{"formula": "Si(100)-(2×1), with one F on each dimer atom", "case": "etch step (*Si)2(*SiF)SiF + HF(g) → (*Si)(*SiF)SiF2 + *SiH (HF breaking the Si-Si back bond; biaxially strained by +2%), 1.23 nm² cell", "xc": "HSE06-D3(BJ)//r2SCAN+rVV10 with a ωB97M-V cluster correction", "remark": "r2SCAN+rVV10 missed its lab check on barriers", "activation barrier (from the adsorbed state) [eV]": 1.65, "transition-state energy (relative to the separated reactants) [eV]": 1.29, "reverse barrier [eV]": 2.17}
{"formula": "hydroxylated α-cristobalite SiO2(101) with 4.9 single silanols per nm²", "case": "reaction O-H* + Si2H6 → O-SiH3* + SiH4 (first ligand exchange), surface supercell of 1.63 nm²", "xc": "HSE06-D3(BJ)//r2SCAN+rVV10", "remark": "r2SCAN+rVV10 missed its lab check on barriers; a lower path may exist", "activation barrier (from the adsorbed state) [eV]": 1.76, "transition-state energy (relative to the separated reactants) [eV]": 1.33, "reverse barrier (from the adsorbed products) [eV]": 2.59, "overall barrier (largest rise from any state to a later one, desorption included) [eV]": 1.76}